DFT results

r2SCAN+U+rVV10 predicts that Ga2TiO4Se (space group P21/c) has a volumetric mass density of 5.14 g/cm^3 and an energy above the lowest-energy combination of other phases of 52 meV/atom.
r2SCAN+rVV10 gives HfFe<sub>2</sub>Se<sub>4</sub> (space group C2/m) a volumetric mass density of 7.01 g/cm^3, an energy above the lowest-energy combination of other phases of 99 meV/atom and an E<sub>coh</sub> of 4.69 eV/atom.
r2SCAN+rVV10 predicts that YbCd7Al4As4S8 (space group R3m) has a V/N of 24.4 A^3/atom.
DFT-r2SCAN predicts that PdIr<sub>2</sub>Ge (space group Cm) has a formation enthalpy of -0.12 eV/atom.
r2SCAN+U gives K2Fe5Ge6O19(OH)3 (space group P3) (remark: the magnetic order is undecided) a magnetic moment of 0.13 Bohr magnetons per atom.
r2SCAN+U gives Cu<sub>2</sub>O<sub>5</sub>Se (space group C2/c) a volumetric mass density of 5.11 g/cm^3 and an energy above the lowest-energy combination of other phases of 63 meV/atom.
DFT-r2SCAN gives the (110) surface of Bi2Ir2O7 (space group Fd-3m) a surface energy σ of 1.31 J/m^2.
DFT-r2SCAN gives a (211)-oriented surface of cubic perovskite strontium ferrate(IV) a workfunction of 5.27 eV.